First-principles data

DFT (r2SCAN) run on interstitial F in a stack of monoclinic HfO₂(001) sandwiched between Ti₃AlC(001) electrodes, 7.5×10¹³ defects/cm² in monoclinic HfO₂, 7.6 Å from the electrode's outermost atomic layer at interface 1 (remark: one site in one model; the defect moves or rebonds away from this site; only one void was searched; not checked against measurements) finished: formation energy at the electrode's Fermi level (against F2 molecules) = -4.36 eV
rev-vdW-DF2 run on Ru adatom on a free-standing 1H-TaS₂ monolayer containing a single top-layer S vacancy, adsorbed state reached from the upper face, periodic substrate layer of 47 atoms finished: work function (on the atom's side) = 5.88 eV
DFT (r2SCAN) run on β-Ga₂O₃ (space group C2/m, monoclinic), point defect P_O, charge state -1, at the O site coordinated by 3 Ga at 1.84–1.94 Å (remark: such values missed their lab check) finished: initial-state O 1s binding-energy shift from the perfect crystal (mean over 2 atoms 2.8 Å from the defect's centre, the lower in value of 2 sorts there) = -0.77 eV, initial-state O 1s binding-energy shift from the perfect crystal (mean over 2 atoms 2.8 Å from the defect's centre, the higher in value of 2 sorts there) = -0.57 eV, initial-state O 1s binding-energy shift from the perfect crystal (one atom 2.9 Å from the defect's centre) = -0.65 eV, initial-state O 1s binding-energy shift from the perfect crystal (mean over 3 atoms 3.2 Å from the defect's centre) = -0.41 eV, initial-state O 1s binding-energy shift from the perfect crystal (one atom 3.3 Å from the defect's centre) = -0.28 eV, initial-state O 1s binding-energy shift from the perfect crystal (one atom 3.4 Å from the defect's centre) = -0.55 eV
r2SCAN+rVV10//rev-vdW-DF2 run on reaction Co(tmeda)Cl2* → Co(CH3N(CH2)CH2CH2N(CH3)CH3)Cl2* + H* on Co/Si-terminated CoSi(100), tmeda: tetramethylethylenediamine (remark: this method puts whole depositions too far uphill; the energy of spin polarization is rev-vdW-DF2's; the slab's lower magnetic state isn't used) finished: reaction energy (each species adsorbed separately) = 0.42 eV
ωB97M-V//ωB97X-D3(BJ) run on reaction HONO(g) + e⁻ → N(OH)⁺(g) + O(g) + 2e⁻, parent molecule: nitrous acid finished: thermochemical threshold energy at 0 K = 15.23 eV
harmonic transition-state theory on r2SCAN+rVV10//rev-vdW-DF2 run on reaction MoO2(acac)* → MoO(acac)* + O* on Mo(110), acac: acetylacetonate (remark: the same calculation in rev-vdW-DF2 missed its lab check on barriers; the barrier may be too low, as DFT didn't follow the whole path) finished: log10 of the forward rate constant in s⁻¹ (200 °C) = 9.6, log10 of the forward rate constant in s⁻¹ (300 °C) = 10.2, log10 of the forward rate constant in s⁻¹ (400 °C) = 10.7, log10 of the backward rate constant in s⁻¹ (300 °C, per site at unit coverages) = 1.6
PBE0-D3(BJ)//ωB97X-D3(BJ) run on gaseous Mo(MeCp)(NO), name: (methylcyclopentadienyl)(nitrosyl)molybdenum (remark: not checked against measurements) finished: anion vertical detachment energy = 1.49 eV
rev-vdW-DF2 run on AlFI₂ adsorbed on RhAl(110) exposing both Al and Rh atoms (remark: this method missed its lab check on binding energies; a bond is so stretched that an adsorbate may be little more than its pieces; some starts fell apart, so it may be short-lived) finished: harmonic free energy of adsorption at 10 Pa (200 °C) = -1.82 eV, harmonic free energy of adsorption at 10 Pa (300 °C) = -1.56 eV, harmonic free energy of adsorption at 10 Pa (400 °C) = -1.31 eV
DFT (r2SCAN) run on amorphous multicomponent oxide with In, Ga and Zn cations in a mole ratio of 1:1:2, In atom (bonded to 6 O; to 5 O without the defect; 3.14 Å from the defect) at interstitial H (charge -1; as a hydroxyl; nearest metals Ga at 2.3 Å, Zn at 2.4 Å, Zn at 2.5 Å, Ga at 2.6 Å and In at 2.8 Å) (remark: not checked against measurements; a learned potential made the glass; metals trap two of the electrons, and in HSE06 such forms are almost never as stable as charge +1; includes a lasting rearrangement of the glass; without the cell's charged background, about 0.2 eV higher per unit of positive charge; with the core hole its sign may differ) finished: initial-state In 1s binding-energy shift (relative to its element's mean in the defect-free film) = -0.07 eV, initial-state In 1s binding-energy shift (relative to the same atom without the defect) = -0.29 eV
HSE06 on r2SCAN geometries (VASP) run on BAs (space group F-43m, cubic), Be substituting for B at the (111) coherent twin boundary, rotational twin, q = -1, referenced to the corresponding bulk site on the polar fault's low-energy side (remark: not checked against measurements; uncertain by about 0.005 eV from the potential step across the fault) finished: site energy (1.1 Å from the fault's middle towards the anion face, in hexagonal stacking) = -0.014 eV, site energy (1.7 Å from the fault's middle towards the cation face, in cubic stacking) = -0.028 eV
rev-vdW-DF2 run on bare W(110), ordered monolayer of the phosphonic acid C10H6F17O3P (R-PO(OH)2 → RPO3H* + ½ H2, R = 1H,1H,2H,2H-perfluorodecyl), 2.83 molecules per nm², 1 per cell (remark: not checked against measurements) finished: reaction energy per molecule (from the uncoated surface and the gas, negative if favourable) = -3.02 eV, reaction energy per area (from the uncoated surface and the gas, negative if favourable) = -8.6 eV/nm², work function of the uncoated surface = 5.08 eV
DFT (r2SCAN) run on zinc- and titanium-codoped wurtzite AlN, with 16.7% and 16.7% of cation sites occupied, respectively, zero stress, one Al₃₂Zn₈Ti₈N₄₈ special quasirandom structure (SQS), single-domain (remark: the same calculation in r2SCAN+rVV10 missed its lab check) finished: piezoelectric constant d33 = 7.5 pm/V, piezoelectric constant d31 = -2.9 pm/V, piezoelectric constant d15 = -2.2 pm/V, piezoelectric constant d33,f of a clamped film (along c) = 5.15 pm/V
DFT (r2SCAN) run on Ta (space group Im-3m, cubic), free-standing (110) slab, 1.17 nm thick,, thickness: 5 atomic layers, adsorbate: N (ordered, top side only), coverage: 6.5 atoms/nm² (remark: not checked against measurements) finished: adsorption energy per N atom (against ½ N2, negative if bound, without zero-point energy) = -2.41 eV
r2SCAN-D4/SMD//B3LYP-D4 with no outer waters run on aqueous conversion of [CoCl2(H2O)4] (octahedral, quartet) to [CoCl2(H2O)3] (trigonal bipyramidal, quartet), H₂O(l) used to balance the equation (remark: not checked against measurements) finished: standard Gibbs energy change at 25 °C = -4.3 kJ/mol
LDA + Kubo-Greenwood on PBEsol geometries run on Mo₃Si (space group Pm-3n, cubic), random substitution of molybdenum by silicon, Mo-site fraction 8%, overall site fraction 6.2/100, no phonons, direction-averaged (remark: not checked against measurements) finished: residual resistivity = 75.6 μΩ cm, residual resistivity per defect concentration = 12 μΩ cm per % of sites
r2SCAN+rVV10 run on H-covered Si(001)-2×1, band of the twist of GeH2 bonded to two Si (mixed with the wag of GeH2 bonded to two Si; one mode per cell) at the reacting site before the step H* + H* → H2(g) (with both atoms from the first of two neighbouring top atoms that aren't dimerised (SiH-H and GeH-H); each site atom also has an outer H), 2.4 nm² cell finished: harmonic wavenumber = 573 cm-1, harmonic wavenumber with D in place of H = 407 cm-1